PBE0-D3(BJ)//ωB97X-D3(BJ) run on electron attachment to an isolated CO(OH)2 molecule with dissociation into neutral HOCO and the OH⁻ anion, parent molecule: carbonic acid (remark: not checked against measurements) finished: thermochemical threshold at 0 K = 3.16 eV
B2GP-PLYP-D3(BJ)//ωB97X-D3(BJ) run on gas-phase electron-impact dissociative ionization e + CF3CH2OCF2CHF2 → CF3CH2OCF2⁺ + CHF2 + 2e, parent molecule: 1,1,2,2-tetrafluoroethyl 2,2,2-trifluoroethyl ether (remark: this method's mean absolute error is over its lab check's limit) finished: thermochemical threshold at 0 K = 11.49 eV
r²SCAN-D4//ωB97X-D3(BJ) run on the gas-phase dissociative ionization e⁻ + RhCp(N2) → RhCp⁺ + N2 + 2 e⁻ (remark: not checked against measurements; a ground state's spin is unsure) finished: thermochemical threshold at 0 K = 7.70 eV
PBE0-D3(BJ)//ωB97X-D3(BJ) run on the gas-phase dissociative ionization e⁻ + Zr(iPr)Cl3 → Zr(iPr)Cl2 + Cl⁺ + 2 e⁻ (remark: not checked against measurements) finished: thermochemical threshold at 0 K = 17.99 eV
r²SCAN-D4//ωB97X-D3(BJ) run on gas-phase dissociative ionization e⁻ + WCl5(SMe) → WCl5⁺ + SMe + 2 e⁻ (remark: not checked against measurements) finished: thermochemical threshold at 0 K = 9.95 eV
B2GP-PLYP-D3(BJ)//ωB97X-D3(BJ) run on dissociative electron ionisation of isolated Hf(SH) (products: Hf, SH⁺, 2 e⁻) (remark: not checked against measurements; spin-contaminated; an atom's spin-orbit lowering may be too small; the neutral has a lower form) finished: thermochemical threshold at 0 K = 14.09 eV
B2GP-PLYP-D3(BJ)//ωB97X-D3(BJ) run on formation of the MnH⁺/H⁻ ion pair in electron collisions with free MnH2 molecules (remark: not checked against measurements) finished: thermochemical threshold at 0 K = 9.39 eV
B2GP-PLYP-D3(BJ)//ωB97X-D3(BJ) run on the gas-phase dissociative ionization e⁻ + MoCpF2 → MoCpF + F⁺ + 2 e⁻ (remark: not checked against measurements; a ground state's spin is unsure) finished: thermochemical threshold at 0 K = 22.06 eV
B2GP-PLYP-D3(BJ)//ωB97X-D3(BJ) run on gas-phase dissociative ionization e⁻ + P(NMe2)3 → P(NMe2)2 + NMe2⁺ + 2 e⁻ (remark: not checked against measurements; a ground state's spin is unsure; the ion is taken intact, though it has a lower isomer) finished: thermochemical threshold at 0 K = 11.72 eV
ωB97M-V//ωB97X-D3(BJ) run on the gas-phase dissociative electron attachment e⁻ + InMe(SiH3) → InMe + SiH3⁻ (remark: not checked against measurements) finished: thermochemical threshold at 0 K = -0.32 eV
PBE0-D3(BJ)//ωB97X-D3(BJ) run on the gas-phase dissociative ionization e⁻ + SiCpF2 → SiF2⁺ + Cp + 2 e⁻ (remark: not checked against measurements) finished: thermochemical threshold at 0 K = 11.78 eV
CCSD(T)//ωB97X-D3(BJ) run on dissociative electron ionisation of isolated As(SH) (products: As, SH⁺, 2 e⁻) (remark: not checked against measurements) finished: thermochemical threshold at 0 K = 12.68 eV
B2GP-PLYP-D3(BJ)//ωB97X-D3(BJ) run on formation of the IrF⁺/H⁻ ion pair in electron collisions with free IrHF molecules (remark: not checked against measurements; a ground state's spin is unsure) finished: thermochemical threshold at 0 K = 11.74 eV
B2GP-PLYP-D3(BJ)//ωB97X-D3(BJ) run on gas-phase ion-pair formation e⁻ + AlCl2(OiPr) → AlCl2⁻ + OiPr⁺ (rearranged) + e⁻ (remark: not checked against measurements) finished: thermochemical threshold at 0 K = 8.29 eV
B2GP-PLYP-D3(BJ)//ωB97X-D3(BJ) run on the gas-phase dissociative ionization e⁻ + SiH2(OMe)2 → SiH(OMe)2⁺ + H + 2 e⁻ (remark: not checked against measurements) finished: thermochemical threshold at 0 K = 10.20 eV
B2GP-PLYP-D3(BJ)//ωB97X-D3(BJ) run on gas-phase ion-pair formation e⁻ + GeMe(SiH3) → GeMe⁺ + SiH3⁻ + e⁻ (remark: not checked against measurements) finished: thermochemical threshold at 0 K = 8.10 eV
r²SCAN-D4//ωB97X-D3(BJ) run on electron attachment to an isolated In(OH)2 molecule with dissociation into neutral In(OH) and the OH⁻ anion (remark: not checked against measurements) finished: thermochemical threshold at 0 K = 0.26 eV
r²SCAN-D4//ωB97X-D3(BJ) run on dissociative electron attachment to gas-phase C2H yielding H⁻ and C2, parent molecule: ethynyl radical (remark: not checked against measurements) finished: thermochemical threshold at 0 K = 4.24 eV
CCSD(T)//ωB97X-D3(BJ) run on I-atom loss on electron ionization of gaseous SiH2FI (products: SiH2F⁺ + I + 2 e⁻) (remark: not checked against measurements) finished: thermochemical threshold at 0 K = 11.29 eV
r²SCAN-D4//ωB97X-D3(BJ) run on gas-phase dissociative electron attachment e⁻ + RhCp(CO)(PF3) → RhCp(CO) + PF3⁻ (remark: not checked against measurements; a ground state's spin is unsure) finished: thermochemical threshold at 0 K = 2.75 eV
r²SCAN-D4//ωB97X-D3(BJ) run on gas-phase dissociative electron attachment e⁻ + tBuCOOH → CH3C(CH2)(CH3)C(O)OH + H⁻, parent molecule: pivalic acid (remark: not checked against measurements) finished: thermochemical threshold at 0 K = 3.42 eV
PBE0-D3(BJ)//ωB97X-D3(BJ) run on electron-impact ion-pair formation from gas-phase Sc(SiH3)Cl2 giving rearranged Sc(SiH3)Cl⁺ and Cl⁻ (remark: not checked against measurements) finished: thermochemical threshold at 0 K = 8.24 eV
B2GP-PLYP-D3(BJ)//ωB97X-D3(BJ) run on gas-phase EI fragmentation pathway HfFCl3 + e⁻ → HfCl3 + F⁺ + 2e⁻ (remark: not checked against measurements) finished: thermochemical threshold at 0 K = 24.22 eV
r²SCAN-D4//ωB97X-D3(BJ) run on gas-phase dissociative ionization e⁻ + GaH3(thf) → GaH3 + THF⁺ + 2 e⁻, thf: tetrahydrofuran (remark: not checked against measurements) finished: thermochemical threshold at 0 K = 9.67 eV